InMg<sub>2</sub>Pd<sub>3</sub> (P-3m1) | DFT-PBEsol | ΔH<sub>f</sub>: -0.69 eV/atom
LuHfB<sub>4</sub> (Pmmm) | AM05 | calculated E<sub>gap</sub>: 0.00 eV
Zn<sub>4</sub>Ca<sub>4</sub>Si<sub>3</sub>Ge (Imm2) | PET-OMat-S (machine-learned potential) | ΔH<sub>f</sub>: -0.47 eV/atom
CuLi<sub>5</sub>O<sub>4</sub> (C2/m) | sX-LDA | calculated smallest direct gap: 3.365 eV